First-principles data

Compound	Space group	Case	Functional	Remark	Result
In2PSb	Cm	-	DFT (PBE)	-	mean density of states in a window of roughly ±0.2 eV centred on EF 0.412 states/eV per atom
Fe3WSb4	P2/m	-	DFT (PBEsol)	-	mean density of states in a window of roughly ±0.2 eV centred on EF 0.799 states/eV per atom; spin polarization P close to the Fermi level -47.92 %; maximum atom-resolved spin moment 1.919 μB
iron diantimonide	I4/mcm	-	DFT (LDA)	not the ground state	mean density of states in a window of roughly ±0.2 eV centred on EF 1.012 states/eV per atom; spin polarization P close to the Fermi level -47.65 %; maximum atom-resolved spin moment 1.822 μB
B82 Ni2In	-	-	DFT (LDA)	doubtful	mean density of states in a window of roughly ±0.2 eV centred on EF 0.614 states/eV per atom
Ag3In3Bi2	Pm	1.5 GPa	DFT (LDA)	-	mean density of states in a window of roughly ±0.2 eV centred on EF 0.388 states/eV per atom
AgCuN	P-6m2	-	r2SCAN+D3(BJ)	-	mean density of states in a window of roughly ±0.2 eV centred on EF 0.376 states/eV per atom; mean Fermi velocity ⟨vF⟩ 5.492 10⁵ m/s
PtNbSe2Te2	P3m1	-	rev-vdW-DF2	-	mean density of states in a window of roughly ±0.2 eV centred on EF 0.769 states/eV per atom
Ti2V3Mo3	Pmm2	-	DFT (PBE)	-	mean density of states in a window of roughly ±0.2 eV centred on EF 1.229 states/eV per atom
Hf2VN3	I4/mmm	keeping the Hf2ZrN3 lattice	DFT (PBE)	doubtful	mean density of states in a window of roughly ±0.2 eV centred on EF 0.439 states/eV per atom
MoZrV2Si4	Pmm2	-	TPSS	-	mean density of states in a window of roughly ±0.2 eV centred on EF 0.636 states/eV per atom
ScBN2	P-6m2	-	DFT (LDA)	-	mean density of states in a window of roughly ±0.2 eV centred on EF 0.432 states/eV per atom; mean Fermi velocity ⟨vF⟩ 1.765 10⁵ m/s
IrNiSi2	Pmn21	+2.25% [100]/[001] shear strain	DFT (r2SCAN)	-	mean density of states in a window of roughly ±0.2 eV centred on EF 0.157 states/eV per atom; energy relative to the unstrained structure 2.591 meV per atom; shear stress component 2.772 GPa
eta2-AlCu	C2/m	+2.4% isotropic strain within the (100) plane	AM05	-	mean density of states in a window of roughly ±0.2 eV centred on EF 0.221 states/eV per atom
PdAs2S6	C2/m	keeping the PdSb2S6 lattice	DFT (LDA)	-	mean density of states in a window of roughly ±0.2 eV centred on EF 0.399 states/eV per atom
Hg6PBi	P-6m2	-	PBE+D3(BJ)	-	mean density of states in a window of roughly ±0.2 eV centred on EF 0.481 states/eV per atom
MoPtS3Se	Pm	-	rVV10	-	mean density of states in a window of roughly ±0.2 eV centred on EF 0.592 states/eV per atom
WReS2Te2	P-6m2	-	r2SCAN+rVV10	-	mean density of states in a window of roughly ±0.2 eV centred on EF 0.274 states/eV per atom
Ir4Ni2Ge3	Amm2	-	SCAN	-	mean density of states in a window of roughly ±0.2 eV centred on EF 0.632 states/eV per atom
ZrWS4	P2/m	-	DFT (LDA)	-	mean density of states in a window of roughly ±0.2 eV centred on EF 0.579 states/eV per atom
CuIn3	Pm-3m	-	DFT (r2SCAN)	-	mean density of states in a window of roughly ±0.2 eV centred on EF 0.442 states/eV per atom; mean Fermi velocity ⟨vF⟩ 12.57 10⁵ m/s
Fe2Ni3	R-3m	+1.5% biaxial strain in the (0001) plane	DFT (PBEsol)	doubtful	mean density of states in a window of roughly ±0.2 eV centred on EF 1.196 states/eV per atom; spin polarization P close to the Fermi level -60.72 %; maximum atom-resolved spin moment 2.472 μB; energy relative to the unstrained structure 5.755 meV per atom
In2Al2N3P	Pmm2	+1.5% [100] uniaxial strain	DFT (LDA)	-	mean density of states in a window of roughly ±0.2 eV centred on EF 0.071 states/eV per atom; energy relative to the unstrained structure 1.535 meV per atom; longitudinal stress in uniaxial tension (+) or compression (−) 2.265 GPa
Ni3Cu3Sn2	Amm2	+1.2% isotropic strain within the (001) plane	DFT (PBE)	-	mean density of states in a window of roughly ±0.2 eV centred on EF 0.536 states/eV per atom
ZrCo2Sn	Fm-3m	keeping the TiCo2Sn lattice	LDA (VWN)	doubtful: the smearing may have much effect on the result	mean density of states in a window of roughly ±0.2 eV centred on EF 1.008 states/eV per atom; mean Fermi velocity ⟨vF⟩ 2.141 10⁵ m/s; spin polarization P close to the Fermi level -22.13 %; maximum atom-resolved spin moment 0.580 μB